Crystal  Space group  Theory  Bulk modulus B [GPa]
PtIn6Ga2O8  Fm-3m  DFT (r2SCAN)  144
praseodymium nickel boride (Pr2Ni5B4)  C2/m  DFT (r2SCAN)  154
ScIr2Sn2 intermetallic  Pmmn  r²SCAN+rVV10  158
Sr2EuSbO6  P21/c  DFT (r2SCAN)  138
LiGa intermetallic  Fd-3m  DFT (r2SCAN)  51
praseodymium aluminum silicide (Pr4Al3Si)  Pmm2  DFT (r2SCAN)  58
Ge2Sb2S5  P-3m1  DFT (r2SCAN)  21
zinc ruthenium oxide (ZnRu2O6)  P42/mnm  DFT (r2SCAN)  211